First-principles data

With r2SCAN, we obtain for Tl2SrPbI6 (C2/m) an E_mix (ref. TlPbI3 and TlSrI3, both Cmcm) of 1.224 meV atom⁻¹.